Calculated properties

PBEsol+D3(BJ) run on BeCd4STe4 (Imm2) finished: calculated band gap = 0.5 eV
HSE12s run on InGa2Al2As5 (I-4m2) finished: calculated band gap = 1.6 eV
HSE06+D3(BJ) run on 1T-HfS2, at 6 GPa finished: calculated band gap = 1.2 eV; vs experimental value: HfS2 (P-3m1) at ambient pressure: band gap 1.9 eV
hybrid DFT (HSE06) run on PdAg (P-6m2) finished: calculated band gap = 0.0 eV
DFT (LDA) run on MgZn4SeTe4 (Imm2), +2.4% uniaxial strain along [001], other dimensions held finished: calculated band gap = 1.1 eV
DFT (r2SCAN) run on Sn3SiGe4 (Amm2), -0.5% equibiaxial strain in (100) finished: calculated band gap = 0.0 eV
hybrid DFT (HSE06) run on TiAl3-type TaNi3, -2.4% equibiaxial strain in (001) finished: calculated band gap = 0.0 eV
r2SCANh run on Zr3S5Se (R3) finished: calculated band gap = 1.6 eV
rev-vdW-DF2 run on CaAg2P (Cm) finished: calculated band gap = 0.0 eV
LC-ωPBE run on Rb3OI (Pm-3m) finished: calculated band gap = 6.9 eV
DFT (PBEsol) run on NaCdPSe4 (I-4), keeping the NaCdPS4 lattice finished: calculated band gap = 1.7 eV
DFT (r2SCAN) run on ZrSi2O6 (Cm), on the lattice of ZrTi2O6 finished: calculated band gap = 3.6 eV
hybrid DFT (HSE06) run on GdGaO3 (R-3c) finished: calculated band gap = 5.8 eV
RS-DDH run on GaAl2P3 (Imm2) finished: calculated band gap = 2.2 eV
evGW0@PBEsol run on Tl4H2SeSBr2 (Pm) finished: calculated band gap = 2.7 eV
hybrid DFT (HSE06) run on In2Ga3AlAs6 (Pmm2) finished: calculated band gap = 1.0 eV
TASK run on chalcopyrite-type ZnSiP2, under uniaxial strain of +1.6% in the [100] direction finished: calculated band gap = 1.9 eV; vs experimental value: unstrained ZnSiP2 (I-42d): band gap 2.2 eV (approximate value)
M06-SX run on Hg2Zn3Se2Te3 (R3m), keeping the Cd2Zn3Se2Te3 lattice finished: calculated band gap = 0.4 eV
HSE03 run on Ba2As (I4/mmm), -1.5% equibiaxial strain in (100) finished: calculated band gap = 0.0 eV
N12-SX run on Y2Pt3AuAl2 (P3m1) finished: calculated band gap = 0.0 eV
hybrid DFT (HSE06) run on Ag2CuSn (Imm2) finished: calculated band gap = 0.0 eV
PBEsol+DMFT run on ScNi2In (Immm) finished: calculated band gap = 0.0 eV
MS0 run on ScGa4N5 (I-4m2), on the lattice of ScAl4N5 finished: calculated band gap = 2.3 eV
rSCAN run on GaAlPAs (R3m), uniaxial [0001] strain of -3%, laterally clamped finished: calculated band gap = 1.5 eV